DFT results

a single Zn adatom on Ti(0001)
functional: GGA-PBEsol
remark: the program warned about an electronic state
closest Ti separation at the diffusion saddle point (lowest-barrier hop): 2.55 angstrom
adatom z coordinate at the saddle point of the easiest hop, with the clean surface's topmost atom at z = 0: 1.97 angstrom
adatom local spin magnetic moment, magnitude, by Hirshfeld analysis at the saddle of the minimum-barrier hop: 0.01 Bohr magnetons